Simulation summary

Task: estimate the BLYP result for SrMoF₆ in P312 ((11-20)-plane biaxial strain: +1.6%).
Answer: net magnetic moment μ 0.2 μB per atom

Q: What does HSE give for BaRa₃F₈ in Pm-3m?
A: The formation energy is -3.9 eV/atom.

Task: estimate the HSE result for VNiAs in P-62m.
Answer: calculated E_gap 0.0 eV

Task: estimate the HSE06+D3(BJ) result for AlSiS in R-3m (+1.5% biaxial strain in the (0001) plane).
Answer: calculated minimum vertical band gap 2.233 eV

Q: What does PET-OMat-S (machine-learned potential) give for ScRuRhGa in F-43m?
A: The polycrystalline longitudinal sound velocity is 5.384 km s⁻¹, the vt (polycrystal) is 2.804 km s⁻¹ and the Debye characteristic temperature from elastic data is 377.4 K.

Task: estimate the GGA-PBEsol result for ordered Al₀.₄In₀.₆P₀.₈Sb₀.₂ in R3m.
Answer: lowest ω_opt(Γ) (< 0 if imaginary) 28.00 1/cm

Q: What does r²SCAN+rVV10 give for chromium hexafluoride (CrF₆) in R-3 (P = 2 GPa) (remark: doubtful)?
A: The cell parameter a is 4.605 Å, the lattice constant c is 12.66 Å and the (V − V0)/V0 is -8.011 %.

Task: estimate the r²SCAN result for Ca4SSe2Te in P-4m2.
Answer: formation energy -2.0 eV/atom

Q: What does HSE give for D019 Fe3Ga in P63/mmc (+0.8% uniaxial strain along [0001])?
A: The net magnetic moment μ is 2.2 μB per atom.

Task: estimate the PBEsol+U result for BeAg₂TiSe₄ in I-42m.
Answer: volume per atom 23 Å³ per atom

Q: What does GGA-PBEsol give for LaCuZn₂ in R3m?
A: The direction-averaged ρλ is 13.94 10⁻¹⁶ Ω m², the in-plane ρλ product is 12.20 10⁻¹⁶ Ω m², the bulk resistivity × MFP, c direction is 19.46 10⁻¹⁶ Ω m², the νH is 0.346, the polycrystalline longitudinal sound velocity is 3.864 km s⁻¹ and the vt (polycrystal) is 1.875 km s⁻¹.

Task: estimate the SOGGA result for ZrAgGa2 in P4/mmm.
Answer: mean density of states in a window of roughly ±0.2 eV centred on EF 0.348 states/eV per atom and ⟨vF⟩ 6.394 10⁵ m/s

Task: estimate the r²SCAN+rVV10 result for LuO3 in Cmcm.
Answer: volume per atom 11 Å³ per atom

Task: estimate the PET-OMat-S (machine-learned potential) result for Nb₅Cr in Cmmm (remark: without LO-TO splitting).
Answer: highest-frequency Γ mode without LO–TO splitting 242 1/cm

Q: What does GGA-PBEsol give for niobium monosulfide (NbS) in P-6m2 (remark: without LO-TO splitting)?
A: The highest-frequency Γ mode without LO–TO splitting is 374 1/cm.

Task: estimate the HSEsol result for YScCu in I4mm.
Answer: Debye characteristic temperature from elastic data 323.0 K

Q: What does GGA-PBEsol give for CsSrBiBr₆ in P312?
A: The formation energy is -1.6 eV/atom.

Task: estimate the vdW-DF3-opt1 result for Ca2SiO4 in Pbam.
Answer: orientationally averaged effective hole mass (harmonic average) 1.882 m_0

Q: What does PET-OMat-S (machine-learned potential) give for HfAl₅ in Cmmm (+2% uniaxial deformation along [001], cell otherwise fixed)?
A: The lowest ω_opt(Γ) (< 0 if imaginary) is 149.9 1/cm.

Q: What does GGA-PBEsol give for NaLi₂Sb in Fm-3m?
A: The highest Γ-point phonon frequency of the simulation cell is 358.2 1/cm and the energy relative to the composition-weighted average of Li₃Sb and Na₃Sb in their Fm-3m forms is -16.70 meV atom⁻¹.

Q: What does optB88-vdW give for Bi₄Sb₂S₃ in P-3m1 (remark: without LO-TO splitting)?
A: The highest-frequency Γ mode without LO–TO splitting is 206 1/cm.

Task: estimate the HISS result for Ag₂CdSiS₄ in I-42m.
Answer: conduction-band effective mass 0.24 m_0

Q: What does PET-OMAD-S+D3(BJ) (machine-learned potential) give for ordered LuInSe₂.₅S₀.₅ in Cm?
A: The lowest ω_opt(Γ) (< 0 if imaginary) is 26.01 1/cm.

Task: estimate the HSE result for Hf2Cr3Mn in R-3m.
Answer: lowest ω_opt(Γ) (< 0 if imaginary) 162.1 1/cm